Task: estimate the rVV10 result for HfPt₄Se₉Te (P3m1) (+1.6% (0001) biaxial strain).
Answer: DOS near E_F (about ±0.4 eV) 0.304 states/eV per atom, strain-induced change in total energy 5.298 meV atom⁻¹ and average of the two in-plane principal stresses (tension taken as positive) 2.171 GPa

Q: What does r²SCAN+SOC give for HfZr₃B₄ (hafnium zirconium boride) (Cm)?
A: The DOS near E_F (about ±0.4 eV) is 0.582 states/eV per atom.